We ran r2SCAN on the (100) Ge1 Ni1 Pd1 surface in P4/nmm, tetragonal (top layer Ge1 Ni1 Pd1, then Ge1 Ni1 Pd1) and found that its tensile surface stress averaged over directions is 1.1 N/m.

We ran r2SCAN on the (107) surface of Co3Ni4 in I4/mmm (ending in Co3Ni4 over Co3Ni4) and found that its tensile surface stress averaged over directions is 2.3 N/m.

When the (100) As1 Co1 Nb1 surface in Pnma, orthorhombic (top layer Nb, then Co) is calculated with r2SCAN, the tensile surface stress averaged over directions is -0.6 N/m.

We ran r2SCAN on the (100) N4 Na2 O12 Pd1 surface in P2$_1$/c, monoclinic (top layer O, then O and N) and found that its tensile surface stress averaged over directions is 0.2 N/m.

We ran r2SCAN+U on the (10-10) 2H-BaMnO$_3$ surface in P6$_3$/mmc, hexagonal (top layer Ba, then O) and found that its tensile surface stress averaged over directions is 0.9 N/m.

We ran r2SCAN on the (100) surface of CaMg4Sn2 in P42/mnm (ending in half a plane of Ca over Mg) and found that its tensile surface stress averaged over directions is -0.1 N/m.

When the (010) Ba2 F8 Sn1 surface in C2/m, monoclinic (top layer 2 F, then Ba$_2$SnF$_4$) is calculated with r2SCAN, the tensile surface stress averaged over directions is 0.4 N/m.

When the (10-11) Ba1 Li2 Mg2 Si2 surface in R-3m, rhombohedral (top layer Li, then Si) is calculated with r2SCAN, the tensile surface stress averaged over directions is 0.8 N/m.

We ran r2SCAN+rVV10 on the (001) surface of KPrSiS4 in P21 (ending in K over S) (remark: 4f levels left out) and found that its tensile surface stress averaged over directions is 0.1 N/m.

When the (100) surface of Ti3Bi in Pm-3n (ending in half a plane of Ti over Ti2Bi) is calculated with r2SCAN, the tensile surface stress averaged over directions is 0.7 N/m.

When the (100) surface of CaRhO3 in Cmcm (ending in CaRhO3 over CaRhO3) is calculated with r2SCAN, the tensile surface stress averaged over directions is -0.4 N/m.

We ran r2SCAN on the (100) Hf2 In1 Pd2 Sb1 surface in I-42d, tetragonal (top layer half a layer of Pd, then Hf$_2$InSb) and found that its tensile surface stress averaged over directions is 1.8 N/m.

We ran r2SCAN on the (10-1) Ca1 O6 Pb2 U1 surface in P2$_1$/c, monoclinic (top layer O, then O) and found that its tensile surface stress averaged over directions is 0.2 N/m.

When the (100) Ir2 La5 O12 surface in C2/m, monoclinic (top layer 2 La, then 4 O) is calculated with r2SCAN, the tensile surface stress averaged over directions is 0.4 N/m.

When the (110) Pu1 Sn3 surface in Pm-3m, cubic (top layer half a layer of Sn, then PuSn) is calculated with r2SCAN, the tensile surface stress averaged over directions is 0.6 N/m.

We ran r2SCAN on the (010) O3 Ta1 Zn1 surface in P-1, triclinic (top layer Ta, then half a layer of O and Zn) and found that its tensile surface stress averaged over directions is 2.8 N/m.